## NaGe2N3 (Cmc21, no. 36), hole carriers
r2SCAN+SOC results
Seebeck coefficient at 300 K (doping 1e+18 per cm³): 742 μV/K
Seebeck coefficient at 300 K (doping 1e+19 per cm³): 544 μV/K
Seebeck coefficient at 300 K (doping 1e+20 per cm³): 346 μV/K
Seebeck coefficient at 300 K (doping 1e+21 per cm³): 158 μV/K

## Cu(BF4)F (C2/c, no. 15)
r2SCAN results
mean phonon frequency (Cu): 203 cm-1
mean phonon frequency (B): 895 cm-1
mean phonon frequency (F): 349 cm-1

## KYS2 (R-3m, no. 166), CB electrons
HSE06+SOC results
highest power factor over relaxation time (300 K): 12 ×10¹⁰ W/(m K² s)
highest power factor over relaxation time (600 K): 34 ×10¹⁰ W/(m K² s)
highest power factor over relaxation time (900 K): 62 ×10¹⁰ W/(m K² s)

## Pb2UTeO8 (P21/c, no. 14), evaluated at temperature T = 300 K
r2SCAN results
lattice thermal conductivity (a): 2.1 W/(m K)
lattice thermal conductivity (b): 2.3 W/(m K)
lattice thermal conductivity (c): 2.3 W/(m K)

## wurtzite-derived ZnSiN2
r2SCAN results
Frohlich coupling (hole): 1.7
Frohlich coupling (electron): 0.73

## CdTe
r2SCAN+rVV10 and r2SCAN results
largest shear thickness coupling k2: 0.4 %
largest clamped film e31f: 0.09 C/m²
largest harvesting figure: 0.1 GPa

## juangodoyite Na2Cu(CO3)2 (P21/c)
r2SCAN results
rms displacement along one axis at 0 K (Na): 0.069 Å
rms displacement along one axis at 0 K (Cu): 0.044 Å
rms displacement along one axis at 0 K (C): 0.054 Å
rms displacement along one axis at 0 K (O): 0.064 Å

## Zn2SiF8 (C2/m, no. 12)
r2SCAN results
mean phonon frequency (Zn): 178 cm-1
mean phonon frequency (Si): 561 cm-1
mean phonon frequency (F): 349 cm-1